PbCdSTe (R3m, no. 160), (11-20) surface plane, slab thickness = 6.3 Å by DFT-PBEsol → E_surf 0.27 J m-2
PtCuAl (F-43m), (110) surface, 8.2 Å film by r²SCAN+SOC → E_surf 1.35 J m-2
NbNiAl2 (I-4m2), (100) surface, 3.8 Å film by DFT-HSE06 (remark: doubtful: it includes the strain energy of another functional's geometry) → E_surf 1.83 J m-2
Mg₂Y₃Au₃Zn (Amm2, no. 38), (010) surface plane, slab thickness = 6.5 Å by r²SCAN+SOC (remark: doubtful: it includes the strain energy of another functional's geometry) → E_surf 1.35 J m-2